Simulation summary

crystal & space group & method & magnetic moment [μB/atom] \\
\hline
LiBa2SbTe & P-6m2 & r2SCAN+rVV10 & 0.00 \\